Compound & Symmetry & experiment & Method & Modulus of elasticity in shear [GPa] & Elastic modulus (E) [GPa] \\
\hline
Si₃N₄ (silicon nitride) & P-6, No. 174 & Si3N4 (amorphous): Young's modulus 290 GPa (298 K); Si3N4 (β, P63/m): shear modulus 123 GPa & r2SCAN meta-GGA & 143 & 359 \\
CdGeTe2 & R3m & - & r2SCAN+rVV10 & 8 & 20 \\
F₆O₈TiV₆ & C2/m, No. 12 & - & r2SCAN meta-GGA & 38 & 104 \\
BCCuF₄O & R3m, No. 160 & - & r2SCAN meta-GGA & 4 & 11 \\